Computed values

[r²SCAN] tetragonal SnZrO4(100) surface [I-4m2], 9.9 Å film: electron affinity = 3.75 eV
[vdW-DF-cx] monoclinic HgC4N2H4Br2 [C2/m], neutral missing Br atom, 26-atom cell: net spin moment of the cell = 0.995 μB, largest spin moment on one atom = 0.328 μB
[PBEsol] Cu3Sn, (0001) film, about 8 Å thick, with Sb for the outermost Sn: mean distance to the nearest neighbour = 2.589 Å, height between the outermost atoms = 6.758 Å, distance from a replaced site to the nearest atom of the rest of the film = 2.762 Å
[PBEsol] FeCo2PtNi4 [Pmmm], Mn substituting for Fe, 1 in 4: substitution energy = 0.23 eV
[HSEsol+SOC] rhombohedral AuK2Cs3As2 [R-3m], neutral antisite Au on the As sublattice, 32-atom cell (remark: doubtful): calculated widest gap near the Fermi level = 0.608 eV
[PBEsol] monoclinic Pt2BaSb2(110) surface [C2/m], 4.8 Å film: density of states within about 0.2 eV of the Fermi level = 0.517 states/eV per atom
[PBEsol+DMFT] cubic AlCoTaLi [F-43m]: largest lasting moment of a d shell in the paramagnet = 0.050 μB, largest instantaneous moment of a d shell = 1.413 μB
[HSE06] Sb2Se3 [P21/m], (010) surface, 6.0 Å film: mean distance to the nearest neighbour = 2.506 Å, distance between the film's outermost nuclei = 6.280 Å, shortest distance between two atoms = 2.402 Å
[SevenNet-l3i5 (machine-learned potential)] La5InSc2O12 [P1]: energy of formation = -3.21 eV per atom
[PBEsol] rhombohedral W2Ta2O11 [R-3m], 2D sheet, 1 layer: calculated smallest direct gap = 2.943 eV
[MS-B86bl] hexagonal Sc8Te [P-62m], neutral C in an interstitial position, 27-atom cell: density of states within about 0.4 eV of the Fermi level = 0.975 states/eV per atom
[r²SCAN-L] monoclinic TaSrBa2O6 [P21/c], F atom occupying an O lattice site (site 2 of 3), 1 in 24 (remark: doubtful: it includes the strain energy of another functional's geometry): substitution energy = -3.41 eV
[DD-RSH-CAM] chalcopyrite CuBSe2 [I-42d], Pd substituting for Cu, 10% Pd (remark: doubtful): calculated widest gap near the Fermi level = 1.484 eV
[SevenNet-l3i5 (machine-learned potential)] trigonal GaInPt4Y2 [P-3m1]: bulk modulus = 121 GPa
[WC] Rh2Ge, thin film exposing the (100) face, about 11 Å thick, with Au for the outermost Rh: density of states within about 0.2 eV of the Fermi level = 0.732 states/eV per atom
[PBEsol] cubic AlCuRhSc [F-43m]: energy of formation = -0.68 eV per atom